DFT results

When TaNbP₂ (Imm2) (biaxial ε_∥ = +2.4%, (010) plane) is calculated with SevenNet-0 (machine-learned potential), the lowest optical phonon at the zone centre (negative if imaginary) is 106.1 cm⁻¹.